Computed values

## tetragonal Ta₂Si in I4/mcm
HSE03 results
DOS within ~0.4 eV of EF: 0.459 states/eV per atom

## Na2Cu2BrClI2 in P3m1, 2 + 2 superlattice
r²SCAN results
orientationally averaged effective hole mass (harmonic average): 0.757 m₀

## tetragonal ordered InSe₀.₅S₀.₅ in P4/mmm, (1,1) superlattice
LDA (VWN) results
DOS within ~0.4 eV of EF: 0.443 states/eV per atom

## AlNbO4 in Fd-3m
HSE06 results
calculated bandgap energy: 6.14 eV

## hexagonal YAgSi in P6₃/mmc
LDA results
DOS within ~0.4 eV of EF: 0.422 states/eV per atom

## monoclinic KInSb in C2/m
sX-LDA results
calculated bandgap energy: 0.25 eV

## cubic Ni₈N in Fm3̄m
HSE06 results
remark: doubtful: it includes the strain energy of another functional's geometry
formation energy from the elements: 0.08 eV atom⁻¹

## rhombohedral CdZn₅Se₃S₃ in R3, (1,1) superlattice
PET-OMAD-S (machine-learned potential) results
bulk modulus K: 65 GPa

## rhombohedral HfTiFe₃As₂ in R3m, (1,1) superlattice
r²SCAN results
electron effective mass m*: 1.31 m₀

## tetragonal HfTiInGa in P4mm
MVS results
calculated bandgap energy: 0.00 eV

## monoclinic Ag₄Si₂TeSSe₄ in Cm, (1,1) superlattice
LDA results
atomic volume: 23.2 Å3/atom

## monoclinic BaCaSTe in P2₁/m
PET-OMAD-S (machine-learned potential) results
atomic volume: 31.2 Å3/atom

## hexagonal BaCuSb in P6₃/mmc
SOGGA results
atomic volume: 27.7 Å3/atom

## Ca2Ni3CuGe2 in P3m1
WC results
remark: doubtful: it includes the strain energy of another functional's geometry
formation energy from the elements: -0.43 eV atom⁻¹

## PdAg4 in Immm
PET-OMAD-S (machine-learned potential) results
formation energy from the elements: -0.03 eV atom⁻¹

## tetragonal ScAuCd in P4/mmm
OFR2 results
DOS within ~0.4 eV of EF: 0.499 states/eV per atom